First-principles data

CoSi2 [Fm-3m], Os migration by the vacancy mechanism, on Co's site, paired with a vacancy of Co
functional: r2SCAN meta-GGA
q$_{Bader}$(Os) at the transition state: -2.11 e
magnetic moment of Os at the transition state: 0 μB
V$_{rel}$ (saddle point): 10.8 Å3
shortest Os-Si interatomic distance at the saddle point: 2.37 angstrom
shortest Os-Co interatomic distance at the saddle point: 2.73 angstrom